HfNbC2 (P4/mmm), neutral Hf vacancy, 32-atom cell, from the pure elements; MACE-MPA-0 (machine-learned potential); formation energy 7.1 eV
fluorite-type SrF2(111) surface, 10.2 Å slab; WC; ionization potential (IP) 7.3 eV [observed: SrF2 (Fm-3m): ionisation energy = 10.96 eV (printed as work function, counted from valence band top)]
CuTi (P4/nmm), neutral Cu vacancy (VCu), in-plane strain: -1.5% biaxial, plane: (001), cell size: 32 atoms, μ_Cu at the Cu-rich limit; PET-MAD-S 1.6 (machine-learned potential); formation energy 1.1 eV
Mo3NbS3Se5 (Pm); r2SCAN+rVV10 (remark: doubtful); electronic density of states near the Fermi level (within about 0.4 eV) 0.246 states/eV per atom
SnBa2(010) surface (Pnma), 5.5 Å slab; PBEsol; surface energy γ 0.4 J m⁻²
Cd2SSe (P-4m2), neutral Se vacancy (VSe), 32-atom cell, chemical potentials of the pure elements; PBEsol (remark: doubtful: it includes the strain energy of another functional's geometry); formation energy 2.9 eV
Ni23B6 (Fm-3m), neutral Ni interstitial, 29-atom cell, B-rich; r2SCAN (remark: doubtful: it includes the strain energy of another functional's geometry); formation energy 1.0 eV
Ga6P3Sb2As (Pm); r2SCAN; ρ_calc 4.927 g/cm^3; mean nearest-neighbor separation 2.420 Å; unit-cell edge length a 7.005 Å; b lattice parameter 4.039 Å; unit-cell parameter c 9.884 Å; lattice parameter β (conventional cell) 90.04 °